formula  space group  theory  result
monoclinic Rb3NbF7 (rubidium niobium fluoride)  Cm  r2SCAN shifted to the HSE06 gap  real part of the refractive index at 589 nm with the electric field 5° off the a axis 1.46; b-axis refractive index at 589 nm 1.47; n (λ = 589 nm, E nearly ⊥ ab) 1.47
tetragonal intermetallic TiNb2Ga4  I4/mmm  r2SCAN  partial DOS of Ti 3d states at EF per eV and Ti atom 0.56; partial DOS of Nb 4d states at EF per eV and Nb atom 0.34; partial DOS of Ga 4s states at EF per eV and Ga atom 0.009; partial DOS of Ga 4p states at EF per eV and Ga atom 0.045
tetragonal ordered Hf0.75Ti0.25Rh  P4/mmm  r2SCAN  lightness (L*) 69; a* 9; CIELAB b* (+ yellow, − blue) 2; CIELAB chroma C* 10
tetragonal intermetallic V5Mo4Rh  P4/mmm  r2SCAN  optical absorption per unit volume of a small spherical particle in water between 400 and 700 nm 10 μm²/μm³; optical absorption per unit volume of a small spherical particle in water between 700 and 1350 nm 3.0 μm²/μm³
tetragonal iron trigallide (FeGa3)  P42/mnm  r2SCAN  elastic constant C11 219 GPa; elastic constant C12 71.8 GPa; elastic constant C13 82.2 GPa; elastic constant C33 161 GPa; elastic constant C44 89.5 GPa; elastic constant C66 88.8 GPa
monoclinic CN3SO2F3  P21/c  r2SCAN+rVV10 shifted to the HSE06 gap  static refractive index n(0) 1.60; electronic part of the relative permittivity (εel) 2.57; real refractive index (589 nm) 1.62; optical birefringence (λ → ∞) 0.306; Δn at 589 nm 0.332; Abbe's number 43
monoclinic Au2InGaO6 (gold indium gallium oxide)  C2/c  r2SCAN  energy spacing of the two uppermost valence bands 0.00 eV
tetragonal YV2Ge2 (yttrium vanadium germanide)  I4/mmm  r2SCAN  shear modulus G 58.0 GPa; Young's modulus (Y) 147 GPa; negative ratio of transverse to axial strain 0.26; D_calc 6.35 g/cm³; bulk modulus of elasticity 101 GPa; universal elastic anisotropy index 3.3
monoclinic KIn3I8 (potassium indium iodide)  C2/m  r2SCAN+rVV10  average volume per atom 46 Å³/atom
cubic intermetallic La6Pt13In4  Im-3m  r2SCAN  first-neighbor distance r(Pt–In) 2.71 angstrom; first-neighbor distance r(La–Pt) 3.01 angstrom
hexagonal Zr6IrGe2 (zirconium iridium germanide)  P-62m  r2SCAN  average volume per atom 20 Å³/atom
Rh3Pt3Sn2  Pmmm  r2SCAN  optical absorption per unit volume of a small spherical particle in water between 400 and 700 nm 10 μm²/μm³; optical absorption per unit volume of a small spherical particle in water between 700 and 1350 nm 2.5 μm²/μm³